Simulation summary

| compound | space group | method | wavelength of the dip in reflectivity [nm] | reflectance at the dip [%] |
|---|---|---|---|---|
| FeO6Sr2Tc | I4/m, no. 87 | r2SCAN+U | 590 | 12 |
| Co7Mn9 | Pm-3m, no. 221 | r²SCAN | 650 | 48 |
| Ba3RhBi | Pm-3m | r2SCAN+rVV10 | 410 | 38 |
| rock salt thorium monophosphide | - | r²SCAN | 630 | 15 |
| BaAu2Sn | R-3m | r²SCAN | 470 | 36 |
| CaGeIn | C2/m, no. 12 | r²SCAN | 500 | 54 |
| Co3Ni2 | R-3m, no. 166 | r²SCAN | 490 | 60 |
| CoCuNbRh | F-43m, no. 216 | r²SCAN | 520 | 53 |
| Au2CdLi2Mg3 | P-4m2, no. 115 | r²SCAN | 460 | 17 |
| CaGaN | P4/nmm, no. 129 | r²SCAN | 410 | 22 |
| Hf2Ir2Mg | P4/mbm, no. 127 | r²SCAN | 570 | 43 |
| Bi2La2Rh3 | I2_13, no. 199 | r²SCAN | 460 | 41 |
| Na3PoS2 | Ibam, no. 72 | r2SCAN+rVV10 | 440 | 23 |
| Ag2GaY | P6_3/mmc, no. 194 | r²SCAN | 690 | 33 |
| AuCa2Ga2 | C2/m, no. 12 | r²SCAN | 390 | 40 |
| AsLaPd | P6_3/mmc, no. 194 | r²SCAN | 460 | 38 |
| Ag2B3Ir4 | Amm2, no. 38 | r²SCAN | 550 | 43 |
| L12 zirconium trialuminide | - | r²SCAN | 560 | 44 |
| BiO8WY2 | Cmmm, no. 65 | r²SCAN | 410 | 14 |
| BaPdSi2 | Cmcm | r²SCAN | 460 | 34 |
| CaIn4LaRh2 | Amm2, no. 38 | r²SCAN | 520 | 45 |
| Ge2NiY3Zn3 | P-62m, no. 189 | r²SCAN | 420 | 43 |
| eta-Al2NiOTi3 | - | r²SCAN | 460 | 44 |
| Ba2GaSn2 | Amm2 | r²SCAN | 520 | 38 |